| compound | symmetry | case | method | remark | result |
|---|---|---|---|---|---|
| bare bixbyite In2O3(111) | - | O atom (bonded to C, and to 2 In of the surface) of intact adsorbed HCOOH, coverage 0.56 per nm² | r2SCAN ΔSCF on r2SCAN+rVV10 geometries | not checked against measurements; at best metastable, as a reacted form is lower; a bond of the surface opens | ΔBE(O 1s) vs. O bonded to C in HCOOH(g) -3.06 eV; initial-state contribution to the oxygen 1s chemical shift from oxygen bonded to carbon in HCOOH vapour -0.23 eV; screening contribution to the O 1s binding energy shift with respect to O bound to C in gaseous HCOOH -2.83 eV |
| Ni3Si | Pm-3m | helium interstitial (He_i), He dissolved from He gas into its most stable position, adjacent to 3 Ni and 1 Si | RPBE on rescaled r2SCAN geometries | not checked against measurements | solution energy without ZPE correction 5.04 eV; energy of dissolution (r2SCAN ZPVE included) 5.14 eV |
| alpha-GaN | - | indium on the gallium site paired with manganese on the gallium site (In_Ga–Mn_Ga), charge +2, spin 1, about C1 symmetry, nucleus: Ga with 4 N at 1.92 to 2.05 Å, 3.19 Å from the atom with the most spin | r2SCAN on HSE06 geometries | the isotropic part lacks core polarization; in a test radical the isotropic part was over 25% off the all-electron value | isotropic hf interaction constant a of ⁶⁹Ga 26.8 MHz; dipolar hyperfine coupling T(⁶⁹Ga) (A∥ = A_iso + 2T) 2.25 MHz |
| wet-etch step in which HCl in water breaks the Y-O bond of the Y2O3 cluster model Y(OH)2(H2O)-OY(OH)2(H2O) | - | 1 M pre-complexed etchant, +3 explicit H2O, new metal-ligand bond forms first | r2SCAN-D4/SMD//B3LYP-D4 | this method missed its lab check; the change with temperature is unreliable; the metal has fewer neighbors than in many solids, so may react far more easily than its film; the metal may hold too few waters; ωB97M-V's barriers on metals are below measured ones; forms with a further bridge, which can be much lower, were left out | log10 of the pseudo-first-order Eyring rate constant per bond in s⁻¹ at 80 °C and 1 mol/L preassociated etchant 6.3 |
| 4H-SiC | P63mc | scandium on the silicon site (Sc_Si), 4H polytype, charge 0, spin 1/2, on the quasi-cubic site of Si, about Cs symmetry, nucleus: C with 4 Si at 1.87 to 1.90 Å, 2.82 Å from the atom with the most spin, mean of 2 alike | r2SCAN on HSE06 geometries | in a test radical the isotropic part was over 25% off the all-electron value | A_iso(¹³C) 14.7 MHz; b(¹³C) (where A∥ = a + 2b) 7.81 MHz |
| elementary step cyclo[CH(SiCl3)CHCHCHCH]* → (Cp)* + SiCl3* on Si/Ti-terminated (131) C54-TiSi2 in the a < b < c axis convention | - | - | harmonic transition-state theory on r2SCAN+rVV10//rev-vdW-DF2 | the same calculation in rev-vdW-DF2 missed its lab check on barriers | log10 of the rate constant of the forward reaction in s⁻¹ at 200 °C 7.4; log10 of the rate constant of the forward reaction in s⁻¹ at 300 °C 8.5; log10 of the rate constant of the forward reaction in s⁻¹ at 400 °C 9.3; 300 °C reverse rate constant per site at unit coverages, log10(k/s⁻¹) -10.5; log10 of the probability of reaction per surface impingement from the gas at 300 °C 0.0 |
| reaction Zr(CH3)Cp2* → Zr(CH3)(Cp)* + (Cp)* on Al-terminated D023-ZrAl3(110) | - | - | rev-vdW-DF2 | this method puts whole depositions too far uphill | reaction energy with each species adsorbed separately -0.37 eV |
| interstitial oxygen at the (113)[1-10] Σ11 symmetric tilt grain boundary of fluorite NiSi2 | - | solute coverage of one atom per 0.72 nm² | RPBE | not checked against measurements; it's nearly two separate defects in one place; the fracture surfaces are metastable; the cut leaves faces that lie above the crystal's plain ones | Rice-Wang change in work of separation per solute atom, solute at its most stable site on either fracture surface (negative if embrittling) -0.58 eV |
| Ba-doped polar orthorhombic Hf0.5Zr0.5O2 (Pca2₁) with Ba on 3.12% of cation sites and charge-compensating vacancies on 1.56% of O sites | - | (001) thin film, in-plane biaxial strain 0%, one Zr16Hf15BaO63 quasirandom supercell, homogeneous ferroelectric switching along the Pbcm path in which O²⁻ penetrates the cation planes | r2SCAN+rVV10 | - | mean displacement of the anion sublattice relative to the cation sublattice 0.673 Å; path-averaged effective charge of an anion -2.04 e |
| β-Si3N4(0001) with 6.0 NH2 and 6.0 NH per nm² | - | band of the Si-N stretch of NH2 bonded to Si (mixed with the motion of the slab's own bonds; the higher in wavenumber of 2 such; 2 modes per cell) at the reacting site before the step N-H* + N-Hf(NH2)3* → (N)2Hf(NH2)2* + NH3 (earlier: HfCl4 binds at N-H and loses Cl as HCl, then NH3 replaces the grafted group's Cl with NH2, releasing HCl (three times)), 1.5 nm² cell | r2SCAN+rVV10 | such values missed their lab check in r2SCAN+rVV10; less sure, as it couples to atoms that were held | lowest harmonic frequency in the band 853 1/cm; harmonic wavenumber of the highest mode in the band 865 1/cm |
| clean m-ZrO2(-111) | - | Cl atom (bonded to 2 Zr of the surface) of reacted GeCl4 (split into Cl3Ge (on O and Zr) and Cl (on Zr)), coverage = 0.75/nm2 | HSE06 ΔSCF on r2SCAN+rVV10 geometries | its lab check passed, but had no case like this; other products may be lower | BE(Cl 2p3/2) relative to E_vac of the surface prior to adsorption (single-line experimental calibration) 203.32 eV |
| α-AlF3(01-12), 5c site | - | ligand transfer F* + SiCl(CH3)3 → Cl* + SiF(CH3)3, which hands Cl to a top Al atom (originally bonded to 5 F), surface unit cell of 1.92 nm² | r2SCAN+rVV10 | not checked against measurements; the ligand ends on another atom | reaction energy ΔE = E(separated products) − E(separated reactants) -0.05 eV; desorption energy (E_des) of the gas-phase product 1.16 eV |